Simulation summary

Within r²SCAN on HSE06 geometries, the Ba-C pair (Ba(Hf)–C(O)) in monoclinic HfO2 (space group P21/c) (charge +1, spin 1/2, on the O site with 3 Hf at a mean 2.08 Å, about C1 symmetry, nucleus: O with 1 C at 1.40 Å and 3 Hf at 2.23 to 2.40 Å, 1.4 Å from the atom with the most spin) (remark: this charge is never the stable one) is found to have an oxygen-17 quadrupole coupling constant (QCC) of -6.72 MHz and a ∫(ρ↑ − ρ↓) dV over the atom's Voronoi cell of 0.097 electrons. Within r²SCAN on HSE06 geometries, Al on Hf's site next to La on Hf's site in HfZrO4 (space group Pc) (polar orthorhombic phase, Hf and Zr in alternate (001) planes, charge -1, spin 1/2, about C1 symmetry, nucleus: O with 1 Al at 2.00 Å, 1 Hf at 2.08 Å, 1 O at 2.20 Å and 1 Zr at 2.22 Å, 2.2 Å from the atom with the most spin) (remark: this charge is never the stable one) is found to have an oxygen-17 quadrupole coupling constant (QCC) of -4.82 MHz and a ∫(ρ↑ − ρ↓) dV over the atom's Voronoi cell of 0.361 electrons.